First-principles data

NbVMo₂S₈ (P6̄m2, No. 187), neutral interstitial vanadium, 36-atom supercell, referenced to the pure elements | r²SCAN (remark: doubtful: it includes the strain energy of another functional's geometry) | ΔE_f: -1.64 eV
TiSi₂O₆ (C222, No. 21), neutral Si vacancy (V_Si), 36-atom supercell, referenced to the pure elements | PBEsol (remark: doubtful) | ΔE_f: 13.23 eV
CrFeCoSi (F4̄3m, No. 216), neutral Co vacancy (V_Co), 32-atom supercell, referenced to the pure elements | MACE-MPA-0 (machine-learned potential) | ΔE_f: 1.53 eV
Ta₆SnPb (Pm3̄, No. 200), neutral Pb vacancy (V_Pb), 32-atom supercell, referenced to the pure elements | PBEsol | ΔE_f: 3.24 eV